When Ti5Ir (C2/m) is calculated with r2SCAN+D3(BJ)-ATM, the cell volume per atom is 16.0 Å^3/atom.
We ran SCAN on Cs2AgBiBr6 (Fm-3m) (-1.2% (001) biaxial strain) and found that its cell volume per atom is 35.5 Å^3/atom.